When Ag<sub>2</sub>As<sub>2</sub>CsK<sub>3</sub> (Pm) is calculated with r²SCAN, the mean separation ⟨d⟩ between cesium and its 15 closest neighbors is 3.820 Å and the mean separation ⟨d⟩ between potassium and its 15 closest neighbors is 3.818 Å.
When CsKAgSb (Ama2) is calculated with HSE, the mean separation ⟨d⟩ between cesium and its 15 closest neighbors is 4.095 Å.
When Ag<sub>2</sub>As<sub>2</sub>Cs<sub>3</sub>K (Pm) is calculated with r²SCAN, the mean separation ⟨d⟩ between cesium and its 15 closest neighbors is 3.967 Å and the mean separation ⟨d⟩ between potassium and its 15 closest neighbors is 3.976 Å.
When Au<sub>2</sub>CsK<sub>2</sub>P<sub>2</sub>Rb (Pm) is calculated with r²SCAN, the mean separation ⟨d⟩ between cesium and its 15 closest neighbors is 3.783 Å and the mean separation ⟨d⟩ between potassium and its 15 closest neighbors is 3.789 Å.